Computed values

r2SCAN gives an ordered substitutional alloy with Si occupying 1/8 of the P sites in indium(III) phosphide (space group F-43m) (In8P7Si (F-43m), uncharged cell, stretched in the [111] direction with all other strains free to relax) a strain energy (at 15% tensile strain) of 151.6 meV/atom, a strain energy (at 17.5% tensile strain) of 198.2 meV/atom, a strain energy (at 18.8% tensile strain) of 221.5 meV/atom and a strain energy (at 20% tensile strain) of 243.2 meV/atom.